| formula | space group | system | theory | result | measured |
|---|---|---|---|---|---|
| Y3Ir2CuAl3 | P-62m, No. 189 | - | r²SCAN | volume 18.9 Å³/atom | - |
| Ag4SrP2 | R-3m, No. 166 | - | PBEsol | elastic constant C33 104.1 GPa; elastic constant C44 26.08 GPa; Poisson's ratio (Hill average) 0.353; longitudinal speed of sound in a polycrystal 3.939 km/s; transverse speed of sound in a polycrystal 1.877 km/s; elastic Debye temperature 235.5 K | - |
| PdIn | Pm-3m, No. 221 | (111)-plane biaxial strain: +2% | PBEsol | computed band gap 0.00 eV | unstrained PdIn (B2, Pm-3m): band gap = 0 eV (a metal, no gap) |
| ScRhCuAu | Pmmm | - | r²SCAN | formation energy -0.65 eV/atom | - |
| Ga3Al2AsSb4 | Imm2, No. 44 | +1.5% strain along the [010] axis, no transverse cell relaxation | evGW0@r2SCAN | computed band gap 0.95 eV | - |
| Tl2CdZnF6 | P4/mmm, No. 123 | at 6 GPa | r²SCAN | volume 14.6 Å³/atom | - |
| BaSr2Al4O9 | R-3m, No. 166 | - | HSE06 | computed band gap 5.23 eV | - |
| TiV3C2N2 | I4/mmm, No. 139 | - | PET-MAD-S 1.6 (machine-learned potential) | elastic constant C44 91.57 GPa; Poisson's ratio (Hill average) 0.273; longitudinal speed of sound in a polycrystal 8.603 km/s; transverse speed of sound in a polycrystal 4.810 km/s; elastic Debye temperature 765.1 K | - |
| HfIrGa5 | P4/mmm, No. 123 | - | PET-OMat-S (machine-learned potential) | bulk modulus 114 GPa | - |
| Mg5Sc3 | I4/mmm, No. 139 | - | PET-OMAD-S (machine-learned potential) | lowest optical phonon at the zone centre (negative if imaginary) 115.3 cm⁻¹ | - |
| TlSiS3 | P-31m, No. 162 | - | r2SCAN+D4 | volume 22.8 Å³/atom | - |
| lithium aluminum diselenide | P-3m1, No. 164 | - | PBEsol | elastic Debye temperature 348.9 K | - |
| CsRbCdCa2O4 | Cm, No. 8 | - | LDA | computed smallest direct gap 1.771 eV | - |
| LiSr2AgP2 | P-6m2, No. 187 | - | BEEF-vdW | shear modulus (Hill average) 33.82 GPa; Young's modulus (Hill average) 82.06 GPa; elastic constant C11 108.9 GPa; elastic constant C12 34.56 GPa; elastic constant C13 21.27 GPa | - |
| ordered Ba0.5Sr0.5Ga2 | F-43m, No. 216 | - | HSE06 | Poisson's ratio (Hill average) 0.194; longitudinal speed of sound in a polycrystal 3.841 km/s; transverse speed of sound in a polycrystal 2.367 km/s; elastic Debye temperature 268.9 K | - |
| LuAt3 | Cmcm | - | PET-MAD-S 1.6+D3(BJ) (machine-learned potential) | shear modulus (Hill average) 10.72 GPa; Young's modulus (Hill average) 26.66 GPa; Poisson's ratio (Hill average) 0.243 | - |